First-principles data

Bi2SSe2(010) in Pnma, 6.1 Å thick film by HSE12 → ionization potential (IP) 5.6 eV
Ba2NH (barium hydride nitride) in P-3m1, (11-20) face, 5.8 Å thick film by r²SCAN → ionization potential (IP) 1.9 eV
scheelite-type yttrium vanadate(101), 9.1 Å thick film by r²SCAN → ionization potential (IP) 6.3 eV
InCdSbSe, (11-20) slab, thickness: approx. 9 Å, indexing: ordered cell by LDA → ionization potential (IP) 5.2 eV
MnNaRb2F6(100) in I4/mmm, 11.7 Å thick film by HISS → ionization potential (IP) 8.1 eV
InK4Br5(001) in I4/m, 13.1 Å thick film by WC → ionization potential (IP) 5.1 eV
Ga5NPAs3 in Cm, (010) surface, 5.7 Å film by PBEsol → ionization potential (IP) 5.3 eV
Nb2O3 (diniobium trioxide) in R-3, (10-11) face, 12.5 Å thick film by PBEsol → ionization potential (IP) 4.5 eV